Calculated properties

Task: estimate the r²SCAN result for 80HfO2-20TiO2 glass (mol%) (remark: a learned potential made the glass).
Answer: static relative permittivity 21.8

Q: What does r²SCAN give for 41.8Ta2O5–39.7ZrO2–18.4HfO2 glass (mol%) (remark: a learned potential made the glass)?
A: The static relative permittivity is 22.4.

Task: estimate the r²SCAN result for amorphous Sb18Ge16Se55Te11 (remark: a learned potential made the glass).
Answer: static relative permittivity 14.6

Task: estimate the r²SCAN result for 45.8La2O3–26SiO2–21.4HfO2–6.9Al2O3 glass (mol%) (remark: a learned potential made the glass).
Answer: static relative permittivity 19.5